Simulation summary

1. CaCoN3 (space group C2/m), (11-1) surface, ending in N over N and CaCoN: DFT (r2SCAN) moment within spheres of topmost atoms (Co) 1.10 μB
2. BaCuO2 (space group Cmcm), (110) surface, ending in Ba over O: DFT (r2SCAN) moment within spheres of topmost atoms (Cu) 0.56 μB
3. (100)-oriented orthorhombic CoScSi surface (space group Pnma, No. 62), outermost layer Sc, subsurface Co: DFT (r2SCAN) moment within spheres of topmost atoms (Co) 0.07 μB
4. SrFeRuO6 (space group P312), (11-22) surface, ending in O over 2 O: r²SCAN+U moment within spheres of topmost atoms (Fe) 3.08 μB, moment within spheres of topmost atoms (Ru) 0.06 μB
5. (001)-oriented orthorhombic GaGd surface (space group Cmcm, No. 63), outermost layer GaGd, subsurface GaGd: DFT (r2SCAN) moment within spheres of topmost atoms (Gd) 7.27 μB
6. (100)-oriented cubic Os6La4O19 surface (space group I23, No. 197), outermost layer 2 O, subsurface O: DFT (r2SCAN) moment within spheres of topmost atoms (Os) 0.38 μB
7. (2-1-12)-oriented trigonal CoNiAsO6 surface (space group P-31c, No. 163), outermost layer a half layer of NiO2, subsurface 2 O: DFT (r2SCAN) moment within spheres of topmost atoms (Ni) 1.70 μB, moment within spheres of topmost atoms (Co) 1.90 μB
8. (0001)-oriented NiAs-type nickel monotelluride surface, outermost layer a half layer of Te, subsurface Ni: DFT (r2SCAN) moment within spheres of topmost atoms (Ni) 0.11 μB
9. (001)-oriented monoclinic WNiLaNaO6 surface (space group P21/m, No. 11), outermost layer a half layer of Na2O2, subsurface WO2: r²SCAN+U moment within spheres of topmost atoms (Ni) 1.65 μB
10. (111)-oriented orthorhombic MnNaK2O4 surface (space group Fddd, No. 70), outermost layer O, subsurface K and MnO: r²SCAN+U moment within spheres of topmost atoms (Mn) 1.54 μB
11. (100)-oriented cubic Al8Fe5 surface (space group I-43m, No. 217), outermost layer 4 Al, subsurface 2 Fe: DFT (r2SCAN) moment within spheres of topmost atoms (Fe) 2.54 μB
12. CoSnF6 (space group R-3), (01-12) surface, ending in half a plane of F over 2 F and CoSn: r²SCAN+U moment within spheres of topmost atoms (Co) 2.61 μB
13. (110)-oriented tetragonal BiTiZr surface (space group I4/mmm, No. 139), outermost layer a half layer of Ti, subsurface ZrBi: DFT (r2SCAN) moment within spheres of topmost atoms (Ti) 1.32 μB
14. (010)-oriented monoclinic Fe3Ba4Se10 surface (space group P21/c, No. 14), outermost layer Se, subsurface a half layer of Fe, Se, Se, Ba, Ba and Fe: r²SCAN+rVV10 moment within spheres of topmost atoms (Fe) 3.34 μB
15. (001)-oriented orthorhombic Cu2Sr3O5 surface (space group Immm, No. 71), outermost layer O, subsurface Sr: DFT (r2SCAN) moment within spheres of topmost atoms (Cu) 0.45 μB
16. (110)-oriented monoclinic VB2O4 surface (space group C2/c, No. 15), outermost layer O, subsurface B: r²SCAN+U moment within spheres of topmost atoms (V) 2.16 μB
17. MnCo2Al4 (space group R-3m), (10-11) surface, ending in Al over Co, Al and Mn: DFT (r2SCAN) moment within spheres of topmost atoms (Mn) 3.19 μB
18. (101)-oriented tetragonal GaFe6Si surface (space group P4/mmm, No. 123), outermost layer a half layer of Fe, subsurface 2 Fe and GaSi: DFT (r2SCAN) moment within spheres of topmost atoms (Fe) 2.85 μB
19. (10-10)-oriented hexagonal Cd2Gd surface (space group P6/mmm, No. 191), outermost layer Cd, subsurface Gd: DFT (r2SCAN) moment within spheres of topmost atoms (Gd) 7.53 μB
20. (100)-oriented monoclinic ErCeS3 surface (space group P21/m, No. 11), outermost layer S, subsurface Er (out of ErS), S (out of ErS) and CeS: DFT (r2SCAN) (remark: 4f moments left out) moment within spheres of topmost atoms (Ce) 1.00 μB
21. (010)-oriented monoclinic CuMnP2O8 surface (space group P21/m, No. 11), outermost layer O, subsurface O, CuMnP2O4 and 2 O: DFT (r2SCAN) moment within spheres of topmost atoms (Cu) 0.69 μB, moment within spheres of topmost atoms (Mn) 2.54 μB
22. FeTaTe3 (space group P21/m), (100) surface, ending in Te over Te and Te: r²SCAN+rVV10 moment within spheres of topmost atoms (Ta) 0.34 μB, moment within spheres of topmost atoms (Fe) 2.78 μB
23. (91-1)-oriented monoclinic Cr5KS8 surface (space group C2/m, No. 12), outermost layer Cr5KS8, subsurface Cr5KS8: DFT (r2SCAN) moment within spheres of topmost atoms (Cr) 2.52 μB
24. (001)-oriented orthorhombic Bi2EuS4 surface (space group Pnma, No. 62), outermost layer S, subsurface BiS: DFT (r2SCAN) moment within spheres of topmost atoms (Eu) 6.69 μB